First-principles data

Task: estimate the r²SCAN result for interstitial I in CuAl2 (space group I4/mcm) (most stable site, I next to 8 Al and 4 Cu, host Al displaced off the lattice sites).
Answer: shortest I-Al interatomic distance 2.56 Å, shortest I-Cu interatomic distance 3.13 Å and I–vacancy distance (vacancy on the nearest ideal Al site) 1.81 Å